compound & case & method & remark & result \\
\hline
Pbcn HfO2 (001) slab in vacuum (6 cation layers) & indexed in a 4.9 × 5.7 × 5.2 Å basis, double-sided H2O adsorption, 2 per side per 28 Å² cell & r2SCAN+rVV10 & not checked against measurements & ECN of cation layer 1 from each surface, averaged over the two sides 5.9; ECN of cation layer 2 from each surface, averaged over the two sides 5.9; ECN of cation layer 3 from each surface, averaged over the two sides 5.9 \\
a free-standing (110) film of 16 cation layers cut from polar orthorhombic (Pca21) Hf0.5Zr0.5O2 & polar axis c, Hf and Zr in alternate planes, bare & r2SCAN+rVV10 & not checked against measurements & ECN of cation layer 1 from each surface, averaged over the two sides 5.3; ECN of cation layer 2 from each surface, averaged over the two sides 6.6; ECN of cation layer 3 from each surface, averaged over the two sides 6.9; ECN of cation layer 4 from each surface, averaged over the two sides 6.8; ECN of cation layer 5 from each surface, averaged over the two sides 6.8; ECN of cation layer 6 from each surface, averaged over the two sides 6.8 \\
slab model of the tetragonal ZrO2 (110) surface (P42/nmc, free-standing, 6 cation layers) & orientation referred to a 3.6 Å × 3.6 Å × 5.2 Å cell, in-plane strain εxx = εyy = +3%, uncovered faces, symmetry kept fixed & r2SCAN+rVV10 & not checked against measurements; keeps its phase only while its symmetry is held & ECN of cation layer 1 from each surface, averaged over the two sides 5.0; ECN of cation layer 2 from each surface, averaged over the two sides 5.9; ECN of cation layer 3 from each surface, averaged over the two sides 5.8 \\
C2/m β-Ga2O3 as a free-standing (100) film of 6 cation layers & indices based on a 12.2 × 3.0 × 5.8 Å unit cell, -2% in-plane biaxial strain, no adsorbates & r2SCAN+rVV10 & not checked against measurements & ECN of cation layer 1 from each surface, averaged over the two sides 4.5; ECN of cation layer 2 from each surface, averaged over the two sides 4.9; ECN of cation layer 3 from each surface, averaged over the two sides 4.9 \\
2-cation-layer rutile (P42/mnm) TiO2(100) slab in vacuum & clean surface & r2SCAN+rVV10 & not checked against measurements; the film left that phase as it relaxed, and what it became depends on the search & ECN of cation layer 1 from each surface, averaged over the two sides 4.1 \\
a free-standing (110) film of 12 cation layers cut from zinc blende (F-43m) AlN & indexed on a 4.4 × 4.4 × 4.4 Å cell, bare & r2SCAN+rVV10 & not checked against measurements & ECN of cation layer 1 from each surface, averaged over the two sides 3.0; ECN of cation layer 2 from each surface, averaged over the two sides 4.0; ECN of cation layer 3 from each surface, averaged over the two sides 4.0; ECN of cation layer 4 from each surface, averaged over the two sides 4.0; ECN of cation layer 5 from each surface, averaged over the two sides 4.0; ECN of cation layer 6 from each surface, averaged over the two sides 4.0 \\
freestanding (01-12)-oriented α-Al2O3 (corundum structure, R-3c) film 8 cation layers thick & indexed in a 4.8 × 4.8 × 13.0 Å basis, double-sided H2O adsorption, 1 per side per 24 Å² cell & r2SCAN+rVV10 & not checked against measurements & ECN of cation layer 1 from each surface, averaged over the two sides 5.1; ECN of cation layer 2 from each surface, averaged over the two sides 5.8; ECN of cation layer 3 from each surface, averaged over the two sides 5.8; ECN of cation layer 4 from each surface, averaged over the two sides 5.8 \\